Calculated properties

FrRb2As (space group Cmcm) by r2SCAN+rVV10 → imaginary dielectric function ε2 (interband only) at 0.5 eV 2.8, imaginary dielectric function ε2 (interband only) at 0.75 eV 4.6, imaginary dielectric function ε2 (interband only) at 1 eV 4.8, imaginary dielectric function ε2 (interband only) at 1.25 eV 5.2, imaginary dielectric function ε2 (interband only) at 1.5 eV 6.1, imaginary dielectric function ε2 (interband only) at 2 eV 6.3